Compound, Symmetry, Case, Functional, Longitudinal modulus used as AMSET input [GPa]
Cl₂O₃Si₂, R3̄, "temperature: 300, carriers: electrons, doping: 19", strained cells' stresses (r2SCAN+rVV10), 29